First-principles data

Crystal & System & Functional & Remark & Isotropic hyperfine coupling constant of ⁶⁷Zn [MHz] & ⁶⁷Zn anisotropic hyperfine constant b (A∥ = a + 2b) [MHz] \\
\hline
wurtzite zinc(II) oxide & Ir_Zn defect, charge +1, spin 1, about Cs symmetry, nucleus: Zn with 4 O at 1.95 to 1.96 Å, 3.4 Å from the atom with the most spin, mean of 2 alike & PBEsol on HSE06 geometries & the isotropic part lacks core polarization & 8.35 & 0.82 \\